Simulation summary

With DFT (r2SCAN), we obtain for ScMgAu2Zn2 [P-3m1] a worst-axis resistivity scaling figure of merit ρ_0 × λ of 11.6 ×10⁻¹⁶ Ω m².